First-principles data

Q: What does DFT (r2SCAN) give for SmPt2Zn3 (P6/mmm)?
A: The modulus of elasticity in shear is 53 GPa and the Young's modulus is 140 GPa.

Q: What does r2SCAN+rVV10 give for Dy2 Sb1 Se1 (#59)?
A: The modulus of elasticity in shear is 46 GPa and the Young's modulus is 115 GPa.